Calculated properties

Calculations on Cs2Rb2RhO4 [Cm] with r²SCAN yield a volume of 23.1 Å³ per atom.
With r²SCAN, we obtain for Ba2UNiO6 [Fm-3m] a largest spin moment on one atom of 1.611 μB.
With HISS, we obtain for the neutral point defect N$_\text{i}$ in Pd$_6$AgBi [P4/mmm, tetragonal] (32-atom cell) (remark: doubtful: the average over energy may be far from the value at the Fermi level itself, and can even change the other way) a density of states within about 0.4 eV of the Fermi level of 0.282 states/eV per atom.
Calculations on a slab cut parallel to the (110) plane of Fe$_4$PtNi (about 8 Å thick (on the ordered crystal's own axes), with Cu for the outermost Fe) with HSE yield a work function of 4.60 eV.
With PBEsol+DMFT, we obtain for ZnCu4NiSe8 [R3m] a largest lasting moment of a d shell in the paramagnet of 0.156 μB, a largest instantaneous moment of a d shell of 1.117 μB and a mass enhancement of the quasiparticles of 1.085.
With GGA-PBEsol, we obtain for TiVN$_2$ [P4/mmm, tetragonal] a bulk modulus of 320 GPa.
With r²SCAN+D3(BJ), we obtain for the (10-10) surface of HgZnO2 [R-3m] (5.5 Å film) a surface energy of 0.83 J/m².
With DFT-LDA, we obtain for Sc$_2$Rh$_4$Ag$_2$B [I4/mmm, tetragonal] a formation energy of -0.61 eV per atom.
With HISS, we obtain for the neutral point defect V$_\text{H}$ in a sheet of YHBrI (36-atom cell) a calculated widest gap near the Fermi level of 2.580 eV, a calculated gap between filled and empty levels of 1.434 eV and a net spin moment of the cell of 1 μB.
Calculations on Sc$_4$RuPd$_2$Zn [C2/m, monoclinic] with HSE yield a calculated band gap of 0.00 eV.
With GGA-PBEsol, we obtain for the (001) surface of Mg2Y6C [C2/m] (11.4 Å film) a work function of 3.68 eV.
With rVV10+SOC, we obtain for the (110) surface of CoPt2Ni [P4/mmm] (3.8 Å film) a magnetic moment of 0.86 μB per atom.